DFT results

bare W(110) surface, F atom (bonded to C, and to W of the surface) of intact adsorbed hexafluoroacetylacetone (enol), at a coverage of 0.88/nm² / r²SCAN+rVV10 / internuclear distance of the fluorine-carbon bond: 1.39 angstrom / adsorbate–surface F–W bond length: 2.52 angstrom / vertical position with respect to the top non-H surface atom prior to adsorption: 2.5 angstrom
hydroxylated α-Al2O3(0001), with 15.3 bridging OH per nm², F atom (bonded to C; one of 3 alike) of intact adsorbed CF3COOH, coverage 0.73 per nm² / r²SCAN+rVV10 (remark: partly dissociated, with a bond stretched by over 18%) / internuclear distance of the fluorine-carbon bond: 1.34 angstrom / vertical position with respect to the top non-H surface atom prior to adsorption: 5.1 angstrom
bare Ir(111) surface, F atom (bonded to C; one of 6 alike) of intact adsorbed hexafluoroacetylacetone (enol), at a coverage of 0.98/nm² / r²SCAN+rVV10 / internuclear distance of the fluorine-carbon bond: 1.34 angstrom / vertical position with respect to the top non-H surface atom prior to adsorption: 3.3 angstrom
clean RuAl(110) surface, F atom (bonded to C; one of 2 alike) of intact adsorbed CF2, at a coverage of 1.00/nm² / r²SCAN+rVV10 (remark: at best metastable, as a reacted form is lower) / internuclear distance of the fluorine-carbon bond: 1.39 angstrom / vertical position with respect to the top non-H surface atom prior to adsorption: 2.4 angstrom
amorphous Si2N2O with 1.7 NH2, 3.4 OH and 3.4 NH per nm², F atom (in C5HF6O2, which has no bond to the surface; bonded to C; one of 6 alike) of reacted hexafluoroacetylacetone (enol) (split into C5HF6O2 (with no bond to the surface) and H (on N)), at a coverage of 0.85/nm² / r²SCAN+rVV10 (remark: one small patch, and a learned potential made the glass; the surface is metastable, as it has a lower form; other products may be lower) / internuclear distance of the fluorine-carbon bond: 1.34 angstrom / vertical position with respect to the top non-H surface atom prior to adsorption: 3.2 angstrom